Computed values

Q: What does HISS give for Ag7Cu2 [P-1]?
A: The near-Fermi-level density of states (DOS, window half-width ≈ 0.2 eV) is 0.202 states/eV per atom.

Q: What does hybrid DFT (HSE06) give for the (10-10) surface of MnIr3Al2 [P-3m1] (14.7 Å thick)?
A: The near-Fermi-level density of states (DOS, window half-width ≈ 0.2 eV) is 0.212 states/eV per atom, the electron spin polarization in an energy window around EF is 24.92 % and the largest local magnetic moment (spin contribution) is 4.067 Bohr magnetons.

Task: estimate the hybrid DFT (HSE06) result for a slab cut parallel to the (100) plane of TaRuRhGe (thickness ≈ 8 Å, Co substituted for the outermost Rh).
Answer: near-Fermi-level density of states (DOS, window half-width ≈ 0.2 eV) 0.354 states/eV per atom

Task: estimate the DFT-PBEsol result for Pd2Cu [I4/mmm].
Answer: near-Fermi-level density of states (DOS, window half-width ≈ 0.2 eV) 1.268 states/eV per atom and average Fermi velocity 3.050 10⁵ m/s